{"formula": "triclinic Cd6ZnHgS6Te2", "sg": "P1, triclinic", "xc": "r2SCAN", "mixing enthalpy with respect to Cm Cd3ZnS3Te and Cm Cd3HgS3Te [meV per atom]": -1.563}